r2SCAN meta-GGA gives the (001) Hg1 S3 Sn2 surface (I4/mmm, no. 139) (17.7 Å thin film) a work function of 4.26 eV.
HSE03 gives the (001) Mo2 Nb2 Zr1 surface (Cmcm, no. 63) (9.3 Å thin film) a work function of 4.53 eV.
HSE06 hybrid DFT gives the (10-11) In1 O1 Sc1 surface (R-3m, no. 166) (11.8 Å thin film) a work function of 3.40 eV.
DFT (PBEsol) predicts that Nb substituting for W (next to 5 S and 1 Te) in a sheet of W2S3Te (1 in 12) (remark: doubtful) has a work function of 5.80 eV.
optPBE-vdW predicts that the (101) Ba2 Zn1 surface (I4/mcm, no. 140) (11.0 Å thin film) has a work function of 2.64 eV.
DFT (PBEsol) gives a (10-10)-oriented slab of As2 Ni1 Ti6 (~12 Å thick, indexed on the ordered crystal's axes, outermost Ti replaced by Nb) a work function of 4.25 eV.
rMS-RPBEl gives the (100) Ge3 La1 Os1 surface (I4mm, no. 107) (4.4 Å thin film) a work function of 3.95 eV.
r2SCAN meta-GGA gives the (010) Bi3 S3 Se1 surface (P2_1/m, no. 11) (9.6 Å thin film) a work function of 3.89 eV.
DFT (PBEsol) predicts that a (111)-oriented slab of Al3 Ti1 (thickness ≈ 9 Å, Ir substituted for the outermost Al) has a work function of 4.55 eV.
DFT (PBEsol) predicts that the (100) Ir5 V1 surface (Cmmm, no. 65) (7.6 Å thin film) has a work function of 5.30 eV.
rMS-RPBEl gives the (110) surface of Ag4TeSe5 (I4/m) (12.3 Å film) a work function of 4.66 eV.
HSE06 hybrid DFT predicts that the (101) surface of Ta3WMo2 (P4/mmm) (12.1 Å film) has a work function of 3.80 eV.
r2SCAN meta-GGA predicts that a (101) film of RuIrCu (about 10 Å thick, with Rh for the outermost Cu) has a work function of 4.77 eV.
SOGGA gives a (110)-oriented slab of Al1 Ni1 P1 (~12 Å thick, indexed on the ordered crystal's axes, outermost Al replaced by In) a work function of 4.21 eV.
HSE06 hybrid DFT gives the (100) Nb5 Sn1 surface (Cmmm, no. 65) (9.2 Å thin film) a work function of 4.69 eV.
HSE06 hybrid DFT gives the (100) Al1 Cu2 La1 Mg1 surface (I-4m2, no. 119) (4.1 Å thin film) a work function of 2.96 eV.
rev-vdW-DF2 gives a (110)-oriented slab of Ag1 Mg1 Y2 (thickness ≈ 10 Å, Cd substituted for the outermost Ag) a work function of 3.83 eV.
HISS predicts that the (101) Ag1 Cu5 Pt4 surface (P4/mmm, no. 123) (8.1 Å thin film) has a work function of 4.75 eV.
HSE06 hybrid DFT predicts that the (0001) surface of Ca2RuZn6 (P-3m1) (5.8 Å film) has a work function of 3.67 eV.
DFT (PBEsol) gives the (100) Ca1 In1 Mg1 surface (P4/nmm, no. 129) (13.4 Å thin film) a work function of 3.30 eV.
r2SCAN meta-GGA predicts that the (100) surface of Pu2Pt2In (P4/mbm) (11.3 Å film) (remark: not the ground state) has a work function of 3.15 eV.
r2SCAN meta-GGA gives the (110) Au5 Cu3 surface (P4/mmm, no. 123) (4.0 Å thin film) a work function of 5.14 eV.
HSE03 gives the (10-10) surface of Ni3Sn (P63/mmc) (13.6 Å film) a work function of 4.37 eV.
HSE06 hybrid DFT predicts that the (100) Cu1 Pt2 Zn1 surface (I4/mmm, no. 139) (9.9 Å thin film) has a work function of 4.89 eV.
r2SCAN meta-GGA predicts that the (100) Al8 In1 surface (I4/mmm, no. 139) (17.6 Å thin film) has a work function of 4.12 eV.
HSEsol+SOC predicts that the (100) Au3 Ba1 Si1 surface (I4mm, no. 107) (7.0 Å thin film) has a work function of 3.60 eV.
HSE06 hybrid DFT predicts that the (110) Al1 Au1 Ca1 Sr1 surface (Amm2, no. 38) (10.9 Å thin film) has a work function of 3.08 eV.
HSE06 hybrid DFT gives the (110) Hf5 Zn3 surface (P4/mmm, no. 123) (11.3 Å thin film) a work function of 4.31 eV.
DFT (PBEsol) predicts that the (110) Fe1 Ga1 Mn1 Ni1 surface (F-43m, no. 216) (8.0 Å thin film) (remark: doubtful) has a work function of 4.78 eV.
r2SCAN+rVV10 predicts that the (10-10) Co1 Sn8 surface (P-62m, no. 189) (20.8 Å thin film) has a work function of 4.39 eV.
r2SCAN meta-GGA gives a (11-20)-oriented slab of ordered Hf0.5Ti0.5Ni (~8 Å thick, indexed on the ordered crystal's axes, outermost Ni replaced by Pt) a work function of 4.16 eV.
mBEEF predicts that the (100) Al1 Ge2 La1 Ti1 surface (I-4m2, no. 119) (10.2 Å thin film) has a work function of 4.10 eV.